Calculated properties

crystal; space group; case; method; vacuum work function [eV]
tetragonal platinum indium germanide PtInGe (2 0 1); P4/nmm; -; r²SCAN; 4.47
La2GeS; I41/amd; (100) surface; r²SCAN; 3.22
Ho2Rh3Sn5; Cmc21; (100) surface; r²SCAN; 4.29
Th3In2C; P4132; (110) surface; r²SCAN; 3.42